Computed values

## ZnTiSn intermetallic [P63/mmc]
GGA-PBEsol results
remark: doubtful: it includes the strain energy of another functional's geometry
formation energy per atom: -0.15 eV atom⁻¹

## Cu3Au-type ScPt3
GGA-PBE results
remark: doubtful
mean magnitude of the group velocity on the Fermi surface: 3.771 10⁵ m/s